First-principles data

bare Ru(0001) versus methylated amorphous SiO2 (SiOCH model) with 2.8 Si-CH3 per nm² and 1.4 OH per nm², initial uptake of bis(ethylcyclopentadienyl)ruthenium after the inhibitor hexamethyldisilazane (100 Pa; a layer with a one-molecule gap in each cell wherever it stays, which leaves SiOCH with none), precursor gas at 10 Pa by transition-state theory on r2SCAN+rVV10 (no better than guessing on published processes) (remark: this method missed its lab check on sticking probabilities; first steps on ideal surfaces, not a film's selectivity; one patch of a glass that a learned potential made; the limits are for a further step that takes 1 s or no time; the slab may have a lower form; this approach missed its lab check on selectivity; uptake on Ru(0001) may be too high; uptake on SiOCH may be too high) → lower bound on the orders of magnitude by which uptake is faster on Ru(0001) than on SiOCH at 150 °C 18.8, upper limit of log10 of the uptake rate on Ru(0001) over that on SiOCH at 150 °C 22.8
gaseous SiMe2(tBu), name: (tert-butyl)dimethylsilicon by ωB97M-V//ωB97X-D3(BJ) → silicon 3p content of the orbital vacated by vertical electron removal 67 %, carbon 2p content of the orbital vacated by vertical electron removal 10 %, silicon 3s content of the orbital vacated by vertical electron removal 10 %, hydrogen 1s content of the orbital vacated by vertical electron removal 8 %, rms radius of the hole orbital for vertical ionization 1.8 Å
InGaZnO4 (amorphous), Zn atom (bonded to 4 O; to 5 O without the defect; 1.90 Å from the defect) at an O vacancy (charge 0; the missing O was bonded to 1 In and 3 Zn; nearest metals Zn at 1.7 Å, Zn at 1.9 Å, In at 2.0 Å, Zn at 2.5 Å and Ga at 3.5 Å) by r2SCAN (remark: such values missed their lab check; a learned potential made the glass; it may ionize in a larger cell) → ⁶⁷Zn quadrupole coupling C_Q (eQV_zz/h) 31.8 MHz, electric field gradient asymmetry parameter 0.27
In-Ga-Zn oxide (amorphous, 10:1:1 metal atomic ratio), interstitial H (charge 0; as H on metal; nearest metals Zn at 1.7 Å, In at 2.2 Å, In at 2.8 Å, In at 3.0 Å and Ga at 3.2 Å) by LAK on r2SCAN geometries (remark: not checked against measurements; a learned potential made the glass; the structure isn't a minimum in HSE06; this form is never the stable one in HSE06) → standard deviation σ of the entire In, Ga and H hyperfine pattern in ESR 20.3 mT, overall ESR hyperfine broadening from In, Ga and H nuclei (standard deviation σ, single dominant nucleus excluded) 14.8 mT, PR_spin (fraction of cell, ≈180 atoms) 0.039
zincite (ZnO), nitrogen in an interstitial position, charge +1, spin 1, about Cs symmetry, nucleus: Zn with 4 O at 1.92 to 2.13 Å, 2.85 Å from the atom with the most spin by PBEsol on HSE06 geometries → quadrupole coupling constant of ⁶⁷Zn 41.7 MHz, ∫(ρ↑ − ρ↓) dV over the atom's Voronoi cell 0.022 electrons
PtF5 adsorbed on Pt(111) by RPBE//rev-vdW-DF2 (remark: the same calculation in rev-vdW-DF2 missed its lab check) → E_ads (negative if bound) -2.23 eV, E_form (ref. Pt(s), HF(g), H2(g)) 5.37 eV
Nb4CoP (P4/mcc), crystal structure from r2SCAN by r2SCAN → ballistic conductance per unit area across the (001) plane 0.397 ×10¹⁵ S/m², ballistic conductance per unit area across the (100) plane 0.347 ×10¹⁵ S/m², ballistic conductance per unit area across the (110) plane 0.359 ×10¹⁵ S/m², ballistic conductance per unit area across the (101) plane 0.390 ×10¹⁵ S/m², ballistic conductance per unit area across the (111) plane 0.386 ×10¹⁵ S/m²
gaseous SbClBr⁻, triplet, anion of: bromochloroantimony by r2SCAN-D4//ωB97X-D3(BJ) (remark: a ground state's spin is unsure) → triplet-to-singlet electronic energy change 0.14 eV
gas-phase dissociation GeMe(OMe)3 → Ge(OMe)3 + CH3 by B2GP-PLYP-D3(BJ)//ωB97X-D3(BJ) (remark: not checked against measurements) → bond dissociation energy at 0 K 3.41 eV
EtI adsorbed on dried amorphous SiO2, with strained, exposed Si and 1.4 free OH per nm², coverage 0.69 per nm², intact by r2SCAN+rVV10 (remark: this method missed its lab check; one small patch, and a learned potential made the glass; the surface is metastable, as it has a lower form) → adsorption energy E_ads (negative = exothermic) -0.64 eV
WSi2 (I4/mmm), C11b-type structure, tensile axis [101], uniaxial stress state by RPBE (remark: past the first instability in r2SCAN) → true stress at 12.5% elongation 33.3 GPa, true stress at 15% elongation 34.2 GPa, true stress at 17.5% elongation 33.6 GPa, true stress at 20% elongation 30.8 GPa
α-Al2O3 (R-3c), substitutional nitrogen impurity at the oxygen site next to a substitutional nitrogen impurity at the oxygen site, charge -1, spin 1/2, about C1 symmetry, nucleus: Al with 5 O at 1.87 to 2.01 Å and 1 N at 1.98 Å, 1.98 Å from the atom with the most spin by HSE06 → ∫(ρ↑ − ρ↓) dV over the atom's Voronoi cell 0.009 electrons, spin-up minus spin-down p occupation in the atom's PAW sphere 0.002 electrons, d-orbital spin population in the atom's PAW sphere 0.002 electrons
the Li-rich antiphase boundary on (1 0 1) with displacement vector 1/2[1 -1 0] in L12 Al3Li by r2SCAN (remark: not checked against measurements) → APB energy, Al-rich limit (μ_Al of elemental Al) 0.138 J m-2
pristine (100) surface of TiN, reaction SiH2I2 → SiH2I* + I* at a full inhibitor layer of aniline (bound by aniline → C6H6N* + ½ H2; 4.5 per nm²), less one molecule per cell,, cell footprint 1.78 nm², gas pressure set to 10 Pa by transition-state theory on optB88-vdW//r2SCAN+rVV10 (remark: not checked against measurements; an unconfirmed saddle; with estimated vibrations) → Arrhenius activation energy for reaction from the adsorbed state (400 °C) 0.47 eV, log10 k_fwd (k_fwd in s⁻¹, adsorbed reactant) at 400 °C 9.8, base-10 logarithm of the reverse rate coefficient in s⁻¹ at 400 °C 10.3, log10 of the one-way (forward) rate per site in s⁻¹ at 400 °C, with no reverse reaction 3.0
the gas-phase dissociative ionization e⁻ + Co(allyl)(CO)3 → Co(CO)3 + allyl⁺ + 2 e⁻ by B2GP-PLYP-D3(BJ)//ωB97X-D3(BJ) (remark: not checked against measurements; the double hybrid and the other functionals disagree; spin-contaminated) → 0 K thermochemical threshold energy 12.17 eV
gas-phase ion-pair formation e⁻ + SnMe(OMe)3 → Sn(OMe)3⁻ + CH3⁺ + e⁻ by ωB97M-V//ωB97X-D3(BJ) (remark: not checked against measurements) → 0 K thermochemical threshold energy 9.51 eV